Compound & System & Theory & Remark & In 1s binding energy shift without final-state effects, relative to the In average in the defect-free film [eV] & Initial-state ΔBE(In 1s) vs. the same atom without the defect [eV] \\
\hline
amorphous indium gallium zinc oxide with an atomic ratio of In:Ga:Zn = 2:3:1 & In atom (bonded to 5 O; to 6 O without the defect; 2.53 Å from the defect) at an O vacancy (charge +2; the missing O was bonded to 2 In and 2 Ga; nearest metals Ga at 2.2 Å, In at 2.4 Å, In at 2.5 Å, Ga at 3.0 Å and Ga at 3.3 Å) & r²SCAN & not checked against measurements; a learned potential made the glass; without the cell's charged background, about 0.2 eV higher per unit of positive charge; with the core hole its sign may differ & 0.32 & 0.21 \\
amorphous In-Zn oxide (In:Zn = 5:1) & In atom (bonded to 6 O; 3.66 Å from the defect) at interstitial H (charge +1; as a hydroxyl; nearest metals Zn at 2.4 Å, In at 2.6 Å, In at 2.7 Å, In at 3.0 Å and In at 3.1 Å) & r²SCAN & not checked against measurements; a learned potential made the glass; without the cell's charged background, about 0.2 eV higher per unit of positive charge; with the core hole its sign may differ & 0.40 & 0.11 \\